{"formula": "tetragonal YOF", "xc": "r2SCAN shifted to the HSE06 gap", "refractive index n (λ → ∞)": 1.76, "optical dielectric constant": 3.11, "refractive index n (λ = 589 nm)": 1.78, "zero-frequency electronic birefringence Δn(0)": 0.062, "birefringence (λ = 589 nm)": 0.067, "ν_d": 58, "expt.": "refractive index = 1.682 (tetragonal, at 589 nm, least principal value)"}